Simulation summary

## TlAgSnS₃ (Pnma)
r2SCAN results
energy above hull (E_hull): 1 meV atom⁻¹
cohesive energy: 3.26 eV per atom
crystal density: 6.10 g/cc
ΔH_f (incl. SOC): -0.390 eV per atom